DFT results

With r2SCAN meta-GGA, we obtain for the jump of one solute In atom into a neighboring Ru vacancy in Ru (P63/mmc) (d = 2.64 Å, Δ(x, y, z) = (0.33, 0.67, 0.5) in fractional coordinates) (remark: not checked against measurements) a migration barrier of 0.89 eV. Calculations on the jump of one solute Cr atom into a neighboring Nb vacancy in Nb (Im-3m) (2.86 Å jump with fractional vector 0.5, 0.5, 0.5) with DFT (PBEsol) (remark: not checked against measurements) yield a migration barrier of 0.92 eV. Calculations on the jump of one host Os atom into a neighboring Os vacancy in Al3Os2 (I4/mmm) (d = 3.03 Å, Δ(x, y, z) = (0, 0, 0.21) in fractional coordinates) with DFT (PBEsol) (remark: not checked against measurements) yield a migration barrier of 2.47 eV. With RPBE, we obtain for the jump of one solute Re atom into a neighboring Rh vacancy in Rh (Fm-3m) (d = 2.69 Å, Δ(x, y, z) = (0, 0.5, 0.5) in fractional coordinates) (remark: not checked against measurements; not relaxed in its magnetic state) a migration barrier of 2.54 eV. With r2SCAN meta-GGA, we obtain for the jump of one solute Rh atom into a neighboring Ag vacancy in Ag (Fm-3m) (d = 2.9 Å, Δ(x, y, z) = (0, 0.5, 0.5) in fractional coordinates) (remark: not checked against measurements) a migration barrier of 1.10 eV. With RPBE, we obtain for the jump of one solute Mn atom into a neighboring W vacancy in W (Im-3m) (2.74 Å jump with fractional vector 0.5, 0.5, 0.5) (remark: not checked against measurements) a migration barrier of 0.99 eV. Calculations on the jump of one host Si atom into a neighboring Si vacancy in YSi (Cmcm) (d = 2.5 Å, Δ(x, y, z) = (0, -0.15, -0.5) in fractional coordinates) with RPBE (remark: not checked against measurements; not relaxed in its magnetic state) yield a migration barrier of 0.81 eV. With DFT (PBEsol), we obtain for the jump of one host Al atom into a neighboring Al vacancy in LiAl3 (Pm-3m) (d = 2.83 Å, Δ(x, y, z) = (0, 0.5, 0.5) in fractional coordinates) (remark: not checked against measurements) a migration barrier of 0.64 eV. With DFT (PBEsol), we obtain for the jump of one host Sc atom into a neighboring Sc vacancy in ScSi (Cmcm) (d = 3.31 Å, Δ(x, y, z) = (0, 0.28, -0.5) in fractional coordinates) (remark: not checked against measurements) a migration barrier of 2.85 eV. With DFT (PBEsol), we obtain for the jump of one solute W atom into a neighboring Mo vacancy in Mo (Im-3m) (d = 2.73 Å, Δ(x, y, z) = (0.5, 0.5, 0.5) in fractional coordinates) (remark: not checked against measurements) a migration barrier of 1.48 eV. With DFT (PBEsol), we obtain for the jump of one host Si atom into a neighboring Si vacancy in Ti5Si3 (P63/mcm) (3.02 Å jump with fractional vector -0.22, 0, 0.5) (remark: not checked against measurements; not relaxed in its magnetic state) a migration barrier of 2.19 eV. With r2SCAN meta-GGA, we obtain for the jump of one solute Pt atom into a neighboring Ir vacancy in Ir (Fm-3m) (d = 2.72 Å, Δ(x, y, z) = (0, 0.5, 0.5) in fractional coordinates) (remark: not checked against measurements) a migration barrier of 1.95 eV. With r2SCAN meta-GGA, we obtain for the jump of one host Al atom into a neighboring Al vacancy in WAl5 (P6322) (Al(2b) → Al(2d) jump, 2.81 Å, fractional vector (0.33, 0.67, 0)) (remark: not checked against measurements) a migration barrier of 0.49 eV and a backward hop barrier of 0.67 eV. With DFT (PBEsol), we obtain for the jump of one host Ni atom into a neighboring Ni vacancy in Al3Ni2 (P-3m1) (d = 2.72 Å, Δ(x, y, z) = (0.33, 0.67, -0.29) in fractional coordinates) (remark: not checked against measurements) a migration barrier of 2.65 eV. With DFT (PBEsol), we obtain for the jump of one host Zr atom into a neighboring Zr vacancy in ZrAl3 (I4/mmm) (D0_23 structure, jump vector (0, -1, 0) in fractional coordinates, jump length 4 Å) (remark: not checked against measurements; may depend on the cell's size; the crystal distorts easily, so it may depend on the cell; another atom leaves its site on the way; the jump passes through an intermediate minimum) a migration barrier of 5.43 eV. With RPBE, we obtain for the jump of one host Al atom into a neighboring Al vacancy in AlHf (Cmcm) (d = 4.27 Å, Δ(x, y, z) = (0, 0, 1) in fractional coordinates) (remark: not checked against measurements; another atom leaves its site on the way) a migration barrier of 4.81 eV. With DFT (PBEsol), we obtain for the jump of one host Al atom into a neighboring Al vacancy in Al3Hf (I4/mmm) (2.77 Å jump with fractional vector -0.5, -0.5, 0, from the 4d Al site to an equivalent one, D022 structure) (remark: not checked against measurements) a migration barrier of 0.66 eV. With DFT (PBEsol), we obtain for the jump of one solute Re atom into a neighboring Ta vacancy in Ta (Im-3m) (d = 2.86 Å, Δ(x, y, z) = (0.5, 0.5, 0.5) in fractional coordinates) (remark: not checked against measurements) a migration barrier of 1.37 eV. With r2SCAN meta-GGA, we obtain for the jump of one host Co atom into a neighboring Co vacancy in CoSi (P213) (2.7 Å jump with fractional vector 0.21, -0.29, 0.5) (remark: not checked against measurements) a migration barrier of 3.40 eV. With DFT (PBEsol), we obtain for the jump of one host Y atom into a neighboring Y vacancy in YAl3 (P63/mmc) (d = 4.29 Å, Δ(x, y, z) = (0.33, 0.67, 0.5) in fractional coordinates) (remark: not checked against measurements; may depend on the cell's size) a migration barrier of 4.43 eV. With r2SCAN meta-GGA, we obtain for the jump of one host Si atom into a neighboring Si vacancy in TiSi2 (Cmcm) (Si(4c) → Si(4c) jump between equivalent sites, d = 2.51 Å, fractional displacement (0.5, 0, 0.5), site with nearest neighbor Si at 2.51 Å) (remark: not checked against measurements) a migration barrier of 0.63 eV. With RPBE, we obtain for the jump of one solute Zn atom into a neighboring Cu vacancy in Cu (Fm-3m) (d = 2.53 Å, Δ(x, y, z) = (0, 0.5, 0.5) in fractional coordinates) (remark: not checked against measurements) a migration barrier of 0.48 eV. With RPBE, we obtain for the jump of one host Cu atom into a neighboring Cu vacancy in AlCu (C2/m) (migration path of length 2.62 Å and fractional vector [0.13, -0.5, -0.01], initial site Cu 4i with closest neighbor Al at 2.38 Å, final site Cu 4i with closest neighbor Al at 2.49 Å, unit cell angle β of 125°) (remark: not checked against measurements) a migration barrier of 1.14 eV and a backward hop barrier of 1.00 eV.